Simulation summary

Compound	Case	Method	Remark	Increase in potential energy at t = 318 fs [eV]	Increase in potential energy at t = 383.99 fs [eV]	Increase in potential energy at t = 416.76 fs [eV]
initially bare monoclinic HfO2(-111), then modified (O replaced by 2 F: 10.7 per nm²)	recoil ejection of HfF5 from the surface, kick along the outward normal to the group HfF5 as a whole with ligands that it shared with its neighbours, which has 2 Hf-F and 3 F-Hf bonds to the surface and whose Hf lies 1.89 Å below the highest atom, 1.31 nm² cell at 0 K, one trajectory after a recoil of 8.789 eV	r2SCAN molecular dynamics	may be off, as the trajectory didn't conserve energy well	6.08	5.45	5.67